Simulation summary

1. amorphous oxide with a metal composition of In:Ga:Zn = 2:3:1, O atom (bonded to 2 In and 1 Ga; to 2 In and 2 Ga without the defect; 2.41 Å from the defect) at an O vacancy (charge 0; the missing O was bonded to 1 In and 2 Ga; nearest metals Ga at 1.6 Å, In at 1.7 Å, Ga at 2.2 Å, Zn at 2.9 Å and In at 3.1 Å): r2SCAN (remark: not checked against measurements; a learned potential made the glass; with the core hole its sign may differ) initial-state O 1s binding-energy shift (relative to its element's mean in the defect-free film) 0.03 eV, initial-state O 1s binding-energy shift (relative to the same atom without the defect) -0.05 eV
2. rutile (titanium dioxide), titanium-site palladium, charge +2, spin 1, about Cs symmetry, nucleus: O with 1 Pd at 1.95 Å and 2 Ti at 1.95 to 1.97 Å, 2.97 Å from the atom with the most spin, mean of 2 alike: HSE06 (remark: a lower, rearranged state exists) principal ¹⁷O hyperfine value (smallest in size) 1.21 MHz, principal ¹⁷O hyperfine value (middle in size) -2.89 MHz, principal ¹⁷O hyperfine value (largest in size) 5.96 MHz, core-polarization part of the isotropic ¹⁷O hyperfine coupling -0.34 MHz
3. monoclinic zirconia, carbon interstitial, overall spin moment 0 μB when the defect charge is +4, 1 μB when it is +3, metastable arrangement when it is +3: HSE06 + one-dimensional multiphonon theory (remark: one charge is never the lowest (negative U); the host also self-traps holes; the repulsion is overstated; such values missed their lab check badly, and real capture can be far faster) direct multiphonon capture cross-section at 300 K (hole capture at charge +3) 1.8e-23 cm², direct multiphonon capture cross-section at 450 K (hole capture at charge +3) 2.8e-22 cm², direct multiphonon capture coefficient at 300 K (hole capture at charge +3) 1.2e-16 cm³/s, activation energy of the capture cross-section near 300 K (hole capture at charge +3) 0.18 eV
4. amorphous InGaZnO4 quenched at 3 K/ps, O atom (neighbours Ga at 1.83 Å (which has 5 O), In at 2.08 Å (6 O), In at 2.12 Å (5 O)), quenched sample no. 5, free of defects, convolved with a 1 eV broadening function, energies calibrated on the observed peak of ZnO: r2SCAN with half a core hole (remark: not checked against measurements; a learned potential made the glass) peak cross-section of the O K-edge absorption (1st of 3 peaks) 0.90 Mb, peak cross-section of the O K-edge absorption (2nd of 3 peaks) 0.95 Mb, peak cross-section of the O K-edge absorption (3rd of 3 peaks) 1.10 Mb
5. amorphous In-Ga-O with In:Ga = 1:5, hydroxyl's H at interstitial H (charge +1): LAK on r2SCAN geometries (remark: such values missed their lab check, which had only other elements; a learned potential made the glass; some sites include a lasting rearrangement of the glass) size of the quadrupole coupling C_Q of ²H (mean over 32 sites) 0.223 MHz, size of the quadrupole coupling C_Q of ²H (lowest of 32 sites) 0.111 MHz, size of the quadrupole coupling C_Q of ²H (highest of 32 sites) 0.291 MHz, scatter (1σ) of the size of the quadrupole coupling C_Q of ²H (over 32 sites) 0.050 MHz, size of the quadrupole coupling C_Q of ²H (mean over the 14 sites where its O is bonded to 2 Ga) 0.228 MHz, size of the quadrupole coupling C_Q of ²H (mean over the 5 sites where its O is bonded to 2 In and 1 Ga) 0.253 MHz
6. WS2 stack of 6 layers with layer stacking AbA BcB CaC AbA CaC BcB, sites lettered from the bottom, stacking notation starts at the bottom, capitals mark anions: LDA (remark: not checked against measurements) calculated band gap 0.89 eV
7. amorphous oxide with a metal composition of In:Ga:Zn = 4:1:1, O atom (neighbours Zn at 1.93 Å (which has 4 O), In at 2.11 Å (6 O), In at 2.15 Å (5 O), In at 2.53 Å (4 O); 3.1 Å from the defect) at an O vacancy (charge 0; the missing O was bonded to 4 In; nearest metals In at 1.8 Å, In at 2.1 Å, In at 2.2 Å, In at 2.8 Å and In at 3.5 Å): r2SCAN with half a core hole (remark: such values missed their lab check; a learned potential made the glass; includes a lasting rearrangement of the glass) shift of the onset of the O K-edge absorption (relative to the same atom without the defect) -1.04 eV, shift of the centroid of the O K-edge absorption (relative to the same atom without the defect) -0.31 eV
8. the reaction Rh(EtCp)(chd)* + O* → Rh(cyclo[CH2CHCHCHCHCH])(EtCp)* + OH* on Rh(111) precovered with 7.6 O per nm², 1.57 nm² cell, chd: 1,3-cyclohexadiene: optB88-vdW//rev-vdW-DF2 (remark: the same calculation in rev-vdW-DF2 missed its lab check on clean surfaces' barriers; the layer rearranges into a lower form than its reference; includes a transfer of charge that depends on the cell, and is probably overstated; the layer has a lower arrangement that the search missed; the search may have missed a lower arrangement of the layer) activation barrier from the separately adsorbed reactants 0.68 eV
9. a shorted capacitor of polar (Pca21) Hf0.5Zr0.5O2 (001) between ZrN(110) electrodes, 8 cation planes thick, ordered alloy, rock-salt ZrN strained to fit the film, abrupt single-domain model, polarization counted from cubic fluorite: r2SCAN+rVV10 (remark: this method missed its lab check; the electrode is strained by up to 6.4%; an electrode reconstructed; includes any change in the interface's bonding) change in the electron barrier on polarization switching (pointing away from the electrode minus toward it) 0.26 eV, effective screening length 0.022 Å
10. amorphous Ga-Zn-O with Ga:Zn = 1:1, Zn atom (bonded to 3 O; 3.72 Å from the defect) at an O vacancy (charge +2; the missing O was bonded to 1 Ga and 2 Zn; nearest metals Ga at 2.3 Å, Zn at 2.4 Å, Zn at 2.9 Å, Ga at 2.9 Å and Ga at 3.1 Å): HSE06 on r2SCAN geometries (remark: such values missed their lab check; a learned potential made the glass) quadrupole coupling C_Q of ⁶⁷Zn 48.3 MHz
11. Si-O bond breaking by acid hydrolysis (H3O⁺, aqueous) in the SiF3-OSiH3 cluster model of SiO2, 4 additional explicit water molecules, 1 M etchant, associative mechanism: ωB97M-V/SMD//B3LYP-D4 (remark: this method missed its lab check; probably too high, as the hydronium must stay beside the bond) gas-phase electronic part of the Gibbs energy barrier at 25 °C 28.7 kJ/mol, continuum solvation part of the Gibbs energy barrier at 25 °C -22.7 kJ/mol, zero-point part of the Gibbs energy barrier at 25 °C -3.7 kJ/mol, thermal enthalpy part of the Gibbs energy barrier at 25 °C -1.6 kJ/mol, entropic (-TΔS) part of the Gibbs energy barrier at 25 °C 55.1 kJ/mol
12. Si-O bond cleavage in Si(OH)3-OH by H3PO4 in aqueous solution, no further explicit waters, etchant at 1 mol/L, associative path: LC-ωPBE-D3(BJ)/SMD//B3LYP-D4 (remark: this method missed its lab check) Gibbs energy of the reactant complex relative to the separated reactants (25 °C) 14.7 kJ/mol, Gibbs energy of the first transition state relative to the separated reactants (Si-O forms and H transfer, 25 °C) 56.3 kJ/mol, Gibbs energy of the first intermediate relative to the separated reactants (adduct, 25 °C) 34.2 kJ/mol, Gibbs energy of the second intermediate relative to the separated reactants (adduct, 25 °C) 31.9 kJ/mol, Gibbs energy of the second transition state relative to the separated reactants (Si-O breaks, 25 °C) 36.3 kJ/mol, Gibbs energy of the product complex relative to the separated reactants (25 °C) 2.0 kJ/mol